DFT results

| crystal | functional | shortest O–Cu bond length between adsorbate and surface [angstrom] | shortest C–Cu bond length between adsorbate and surface [angstrom] | d(O–C) in the adsorbate [angstrom] | length of the longest C-C bond within the adsorbed species [angstrom] |
|---|---|---|---|---|---|
| cyclo-C(O)CH2CH2CHCHCH2CH2CH adsorbed on Cu(111) | rev-vdW-DF2 | 2.01 | 2.15 | 1.28 | 1.53 |